First-principles data

## amorphous SiO$_2$ surface with an OH density of 4.1 nm⁻², etch step (*O)3Si(OH) + HCl(g) → (*O)3SiCl + H2O(g) (HCl replacing OH), site with one Si atom initially bonded to four O atoms (1.60, 1.63, 1.64, 1.64 Å), 1.45 nm² surface cell
ωB97M-V//r²SCAN+rVV10 results
remark: r2SCAN+rVV10 missed its lab check on barriers; one patch of a glass that a learned potential made; one site of one small amorphous model; the surface is metastable, as it has a lower form
activation barrier relative to the adsorbed state: 1.15 eV
TS energy relative to separated reactants: 0.82 eV
reverse barrier from the adsorbed products: 0.78 eV

## Si(100)-(2×1):F with one F per dimer atom, etch step (*Si)2SiF2 + HCl(g) → (*Si)SiClF2 + *SiH (HCl breaking the Si-Si back bond; once the site has reacted with 1 F2), supercell cross-section 1.18 nm²
RPBE//r²SCAN+rVV10 results
remark: r2SCAN+rVV10 missed its lab check on barriers
activation barrier relative to the adsorbed reactants: 1.72 eV
barrier height relative to the separated reactants: 1.93 eV
energy barrier for the reverse reaction: 2.12 eV
overall activation barrier ΔE‡ (largest uphill difference between any state and a subsequent one): 1.93 eV